non-crystalline InGaZnO4, Ga atom (bonded to 4 O; 3.37 Å from the defect) (the higher in coupling of 2 such) at interstitial H (charge -1; as a hydroxyl; nearest metals Ga at 2.5 Å, Ga at 2.5 Å, Zn at 2.6 Å, Zn at 3.0 Å and In at 3.3 Å); HSE06 on r2SCAN geometries (remark: such values missed their lab check; a learned potential made the glass; it may ionize in a larger cell; metals trap two of the electrons, and in HSE06 such forms are almost never as stable as charge +1; includes a lasting rearrangement of the glass); gallium-71 quadrupolar coupling C_Q: 23.8 MHz